DFT results

According to DFT (PBE), the (10-10) surface of wurtzite AlAs [P63mc] (3.5 Å film) has an average nearest-neighbor distance ⟨d_NN⟩ of 2.422 angstrom, an extent of the slab's atomic coordinates along the surface normal of 1.757 angstrom and a smallest interatomic separation of 2.422 angstrom.
At the PBE+D3(BJ) level, a sheet of Nb5S8 [C2/m] (1 layer) shows an average nearest-neighbor distance ⟨d_NN⟩ of 2.455 angstrom, a height difference Δz between the highest and lowest atoms of 9.561 angstrom, a lattice parameter a of 3.247 angstrom and a unit-cell parameter b of 5.727 angstrom.
At the DFT (PBE) level, a 2D sheet of Mo3Se2S4 shows an average nearest-neighbor distance ⟨d_NN⟩ of 2.440 angstrom, a height difference Δz between the highest and lowest atoms of 3.456 angstrom, a lattice parameter a of 5.586 angstrom, an average distance between Se and its 3 nearest neighbours of 2.547 angstrom and an average distance between S and its 3 nearest neighbours of 2.410 angstrom.
At the DFT (PBEsol) level, a (100) slab of CdZn4Se5 [I-4m2] (8.1 Å thick film) shows an average nearest-neighbor distance ⟨d_NN⟩ of 2.421 angstrom, an extent of the slab's atomic coordinates along the surface normal of 6.615 angstrom and a smallest interatomic separation of 2.392 angstrom.
According to DFT (r2SCAN), a (100) slab of RbO [Immm] (8.3 Å thick film) has an average nearest-neighbor distance ⟨d_NN⟩ of 2.125 angstrom, an extent of the slab's atomic coordinates along the surface normal of 6.240 angstrom and a smallest interatomic separation of 1.517 angstrom.
At the DFT (PBE) level, a (10-11) slab of PtAs2 [P-3m1] (10.5 Å thick film) shows an average nearest-neighbor distance ⟨d_NN⟩ of 2.498 angstrom, an extent of the slab's atomic coordinates along the surface normal of 7.980 angstrom and a smallest interatomic separation of 2.462 angstrom.
At the DFT (PBEsol) level, GeO2 [P1] (remark: doubtful) shows an average nearest-neighbor distance ⟨d_NN⟩ of 1.750 angstrom and an average distance between Ge and its 4 nearest neighbours of 1.755 angstrom.
At the DFT (PBEsol) level, a (101) slab of Hf4NiP [P4/mcc] (6.0 Å thick film) shows an average nearest-neighbor distance ⟨d_NN⟩ of 2.605 angstrom, an extent of the slab's atomic coordinates along the surface normal of 4.502 angstrom and a smallest interatomic separation of 2.541 angstrom.